## W₂C [#162], Cl trapped at a vacancy of C, symmetry-distinct C site of lowest energy, 6 Cl–W and 7 Cl–C contacts
RPBE on rescaled r2SCAN geometries results
remark: not checked against measurements; includes the vacancy's move to another kind of site
interstitial Cl–vacancy binding energy without zero-point correction (positive = attractive): 0.87 eV
energy released when the vacancy captures an interstitial Cl atom (positive if exothermic, with r²SCAN zero-point correction): 0.87 eV

## WSi₂ [#139], Cl trapped at a vacancy of Si, Cl adjacent to 5 W and 5 Si
RPBE on rescaled r2SCAN geometries results
remark: not checked against measurements
interstitial Cl–vacancy binding energy without zero-point correction (positive = attractive): 6.17 eV
energy released when the vacancy captures an interstitial Cl atom (positive if exothermic, with r²SCAN zero-point correction): 6.19 eV

## Ta2AlC [P63/mmc], Cl trapped at a vacancy of Ta, Cl next to 3 Al and 1 Ta
DFT-r2SCAN results
remark: not checked against measurements
interstitial Cl–vacancy binding energy without zero-point correction (positive = attractive): 1.65 eV
ZPE-corrected binding energy of interstitial chlorine to the vacancy (positive for attraction): 1.66 eV

## TiAl [P4/mmm], Cl trapped at a vacancy of Ti, Cl next to 4 Ti and 4 Al, one Al atom moved from its own site to a site of Ti
PBEsol on rescaled r2SCAN geometries results
remark: not checked against measurements; run without spin, though r2SCAN would give the crystal moments
interstitial Cl–vacancy binding energy without zero-point correction (positive = attractive): 2.48 eV
energy released when the vacancy captures an interstitial Cl atom (positive if exothermic, with r²SCAN zero-point correction): 2.50 eV

## Ti₅Si₃ [#193], Cl trapped at a vacancy of Ti, energetically preferred Ti site, 5 Ti in the coordination shell of Cl
r2SCAN+rVV10 on rescaled r2SCAN geometries results
remark: not checked against measurements; includes the vacancy's move to another kind of site; a site further from the vacancy may bind it more
interstitial Cl–vacancy binding energy without zero-point correction (positive = attractive): -0.02 eV
energy released when the vacancy captures an interstitial Cl atom (positive if exothermic, with r²SCAN zero-point correction): -0.01 eV